Formula; System; Method; Remark; Anharmonic vibrational frequency in the Morse approximation [1/cm]
amorphous InGaZnO4 with 6.9 OH per nm²; band of the O-H stretch of weakly hydrogen-bonded OH bonded to Ga (one mode per cell) at the reacting site before the step O-H* + AlMe3 → O-AlMe2* + CH4, 1.2 nm² cell; r2SCAN+rVV10; "such values missed their lab check in r2SCAN+rVV10; one small patch, and a learned potential made the glass; rough for a hydrogen-bonded group"; 3491